Simulation summary

Compound  Space group  Theory  Remark  Total magnetic moment per atom [Bohr magnetons per atom]
Ni₄(NO₂)(NO₃)₇  P1, No. 1  r²SCAN+U+rVV10  -  0.00
WMo₃BC₃  P6̄m2, No. 187  r²SCAN  -  0.00
Ag₄Ga₃AlTe₈  P4̄, No. 81  r²SCAN+rVV10  -  0.00
CuMgZn2AlSe2S3  C2221  HSE  -  0.00
TmAl₂₆B₅₄  P6/mmm, No. 191  r²SCAN  4f moments left out  0.00
Ti₇N₈  Fmm2, No. 42  r²SCAN  -  0.00
Ni₁₇Rh₂O₂₀  P1̄, No. 2  r²SCAN  -  0.05
CaSb₂O₄  Pbcm, No. 57  r²SCAN  -  0.00
Li₄Ag₁₁Al  I4/mmm, No. 139  r²SCAN  -  0.00
Hf₂AgTe  P4/nmm, No. 129  r²SCAN  -  0.00
Sc₆Pd₁₆Al₇  Fm3̄m, No. 225  r²SCAN  -  0.00
Y2ScIrW2O12  P21  r²SCAN  -  0.00
Na₂Hf₆P₃Te₆  P3̄1m, No. 162  r²SCAN+rVV10  -  0.00
LiGeSi₂As₃  P6₃/m, No. 176  r²SCAN+rVV10  -  0.00
sodium orthoborate  P6₃/m, No. 176  HSE  -  0.00
Sr₁₆Ti₆IrTaO₃₂  P2/m, No. 10  r²SCANh  -  0.00